At the r2SCAN + Boltzmann transport with a constant mean free path level, Ba1 P4 Pd2 (I4/mmm, tetragonal) (r2SCAN structure) (remark: this method missed its lab check) shows an ordinary weak-field Hall coefficient at 295 K (negative if electron-like) (field along a) of 11.0 ×10⁻¹⁰ m³/C, an ordinary weak-field Hall coefficient at 295 K (negative if electron-like) (field along c) of 17.7 ×10⁻¹⁰ m³/C and an ordinary weak-field Hall coefficient at 295 K (negative if electron-like) (averaged over directions) of 13.2 ×10⁻¹⁰ m³/C.